r²SCAN predicts that trigonal MoVNb$_{4}$ [P$\bar{3}$m1] has a site moments (V) of 1.01 μB and a site moments (Mo) of -0.04 μB.
r²SCAN+U gives rhombohedral Cr$_{2}$CoGeO$_{6}$ [R3] a quadrupole coupling size (Ge) of 9.77 MHz and a highest NQR line (Ge) of 1.63 MHz.
r²SCAN+U gives orthorhombic VNbO$_{4}$ [Cmm2] a net magnetic moment of 0.00 μB per atom.
HSE06 predicts that triclinic C$_{18}$H$_{20}$N$_{4}$O$_{8}$ [P$\bar{1}$] has a theoretical band gap of 3.20 eV.
r²SCAN predicts that monoclinic ZnTi$_{8}$Sb$_{2}$ [C2/m] has a nearest neighbours (Ti–Ti) of 2.72 Å, a nearest neighbours (Ti–Zn) of 2.79 Å and a nearest neighbours (Ti–Sb) of 2.81 Å.
r²SCAN predicts that tetragonal Al$_{3}$Pd$_{2}$Ir [P4/mmm] has a colour CIELAB (L*) of 73, a colour CIELAB (a*) of 4, a colour CIELAB (b*) of 16 and a colour CIELAB (C*) of 17.
GW (G0W0 from r²SCAN) predicts that monoclinic HgC$_{4}$N$_{3}$H$_{5}$Cl$_{2}$ [P2$_{1}$/m] has a theoretical band gap of 4.66 eV.
r²SCAN gives monoclinic Rh$_{4}$KS$_{8}$ [C2/m] a formation energy of -0.70 eV per atom.